Formula & System & Theory & Remark & Result \\
\hline
clean Al(111) & surface Al atom (bonded to 8 Al, and to C of the adsorbate; 0.1 Å below the adsorbate-free surface's top heavy atom; one of 3 alike) beside reacted hexafluorobutadiene (split into 2 × F (on Al) and C4F4 (on Al)), areal coverage of 0.91 per square nanometer & PBEsol ΔSCF on r²SCAN+rVV10 geometries & its lab check passed, but had no case like this; other products may be lower & Al 2p3/2 binding energy (referenced to the Fermi level, calibrated to one measured line) 72.63 eV; Al 2p3/2 core-level shift with respect to the substrate line -0.01 eV \\
AlN(0001) slab with three F adatoms per four first-layer Al atoms & surface Al atom (bonded to 3 N; 2.0 Å below the adsorbate-free surface's top heavy atom) beside intact adsorbed MoO2Cl2, areal coverage of 1.00 per square nanometer & HSE06 ΔSCF on r²SCAN+rVV10 geometries & its lab check passed, but had no case like this; the slab has an unscreened polarization field; the slab's own field lowers the top's lines by roughly 0.55 eV against the substrate's; its calibration, in a metal, may not carry over; a bond of the surface opens & Al 2p3/2 binding energy (referenced to the vacuum level of the adsorbate-free surface, calibrated to one measured line) 80.83 eV \\
chlorinated α-Al2O3(0001), with 5.1 terminal Cl and 5.1 bridging OH per nm² & surface Al atom (bonded to 3 O and Cl, and to O of the adsorbate; 1.8 Å below the adsorbate-free surface's top heavy atom) beside the adsorbed product of the step O-H* + AlMe2(OiPr) → O-AlMe(OiPr)* + CH4, coverage 0.73 per nm² & r²SCAN ΔSCF on r²SCAN+rVV10 geometries & its lab check passed, but had no case like this; its calibration, in a metal, may not carry over; the product may have lower forms & Al 2p3/2 binding energy (referenced to the vacuum level of the adsorbate-free surface, calibrated to one measured line) 81.72 eV \\